1. rhombohedral Na3TeO3F3 (R3), P = 3 GPa: PBEsol computed minimum direct energy gap 2.761 eV